Computed values

| compound | symmetry | case | theory | remark | electron effective mass [m_e] |
|---|---|---|---|---|---|
| TaScBa2O6 | Pmm2, no. 25 | -3% uniaxial deformation along [100] | rSCAN | doubtful | 0.90 |